DFT results

| crystal | symmetry | case | method | remark | result |
|---|---|---|---|---|---|
| α-cristobalite SiO2(101) with 4.9 Si-H per nm² | - | reaction Si-H* + aniline → Si-NHPh* + H2, 1.63 nm² cell, gas at 10 Pa | transition-state theory on rev-vdW-DF2//r2SCAN+rVV10 | not checked against measurements | log10(k$_{des}$/s⁻¹) of the gaseous product at 250 °C 12.0 |
| Al$_5$Mo | R$\bar{3}$c | Mo on Al's site paired with one Al vacancy | RPBE + transition-state theory with r2SCAN vibrations | the same calculation in r2SCAN missed its lab check on diffusion in compounds | lg D of the migrating defect in the [001] direction (c axis), D in cm² s⁻¹, 300 °C -19.8 |
| HfZrO$_4$ | Pc | Si$_{Hf}$ defect, polar orthorhombic phase, Hf and Zr in alternate (001) planes, charge 0, C1 symmetry, local vibrational mode: the 3rd highest of 3, mostly of atoms other than the defect's Si | DFT-r2SCAN | the structure may be metastable in r2SCAN | fractional contribution to the kinetic energy of the mode from one oxygen atom located 1.64 Å from the defect silicon 0.40; fractional contribution to the kinetic energy of the mode from one oxygen atom located 1.62 Å from the defect silicon 0.29; fractional contribution to the kinetic energy of the mode from one oxygen atom located 1.63 Å from the defect silicon 0.17; fractional contribution to the kinetic energy of the mode from one oxygen atom located 1.71 Å from the defect silicon 0.07; kinetic energy distribution (KED) fraction for the Si atom in the defect 0.02 |
| breakdown of COH already adsorbed on Si-terminated CoSi$_2$(111) into OH* and adsorbed C | - | - | harmonic transition-state theory on optB88-vdW//rev-vdW-DF2 | the same calculation in rev-vdW-DF2 missed its lab check on barriers | log10(k$_1$/s⁻¹), forward step, T = 200 °C 3.9; log10(k$_1$/s⁻¹), forward step, T = 300 °C 5.4; log10(k$_1$/s⁻¹), forward step, T = 400 °C 6.5 |